Computed values

Formula & Case & Theory & e²qQ/h for ⁶⁹Ga [MHz] & EFG asymmetry parameter η & net unpaired spin inside the atomic Voronoi polyhedron [electrons] & PAW-sphere s spin population of the atom [electrons] & p contribution to the site's PAW-sphere spin magnetisation [electrons] \\
\hline
gallium(III) nitride & complex formed by a lithium-on-gallium substitution and a manganese-on-gallium substitution, charge -2, spin 2, about Cs symmetry, nucleus: Ga with 4 N at 1.89 to 1.96 Å, 3.15 Å from the atom with the most spin, mean of 2 alike & HSE06 hybrid DFT & -15.7 & 0.09 & 0.015 & 0.007 & 0.012 \\